Simulation summary

ZrTaSnSe₆ (P3m1) by optB88-vdW => heat of formation -0.81 eV/atom
ScNiGe (Pnma) by MACE-MPA-0 (machine-learned potential) => heat of formation -0.82 eV/atom